Computed values

At the r2SCAN+rVV10 level, C8CrNbSi2Ti4 (Pm) shows a magnetization M of 0.2 μB/atom.
According to rev-vdW-DF2, As2CuO6 (P-1) has a magnetization M of 0.1 μB/atom.
According to PBEsol, CGd2N2O2 (P-3m1) (under biaxial strain of -0.8% in the (0001) plane) has a magnetization M of 2.0 μB/atom.
At the HSE06 level, RbMnS2 (rubidium manganese sulfide) (I-4m2) (cell parameters taken from RbMnSe2) shows a magnetization M of 1.0 μB/atom.
At the HISS level, MnNi6 (C2/m) shows a magnetization M of 1.3 μB/atom.
At the r2SCAN+rVV10 level, Co3Pd2Ge3 (cobalt palladium germanide) (P3m1) shows a magnetization M of 0.6 μB/atom.
According to r2SCAN, Y2Mn3NiSi4 (P-4m2) has a magnetization M of 0.8 μB/atom.
At the HSE06 level, Y2Mn3RuSi4 (yttrium manganese ruthenium silicide) (P-4m2) shows a magnetization M of 1.1 μB/atom.
At the PBEsol level, Ti3RuCoCu intermetallic (I4/mmm) (80% unlike-species pairs, I4/mmm ordering) shows a magnetization M of 0.1 μB/atom.
According to rVV10, MnBr2 (C2/m) has a magnetization M of 0.0 μB/atom.
At the PBEsol level, GdPdBi intermetallic (P4/nmm) shows a magnetization M of 2.4 μB/atom.
According to PBEsol, CCr6Se2 (C2/m) (cell parameters taken from Ti6CSe2) (remark: doubtful) has a magnetization M of 0.7 μB/atom.
According to PBEsol+SOC, Cs2NaFeBr6 (cesium sodium iron bromide) (Fm-3m) (remark: not the ground state) has a magnetization M of 0.5 μB/atom.
According to TASK, PbMn2Cl6 (lead manganese chloride) (P-31m) has a magnetization M of 1.1 μB/atom.
According to r2SCAN+D3(BJ), PtNO2F6 (Cmmm) (at 2 GPa) has a magnetization M of 0.1 μB/atom.
According to rev-vdW-DF2, CrO3Si (Pmma) (120-degree spiral spin configuration) has a magnetization M of 0.0 μB/atom.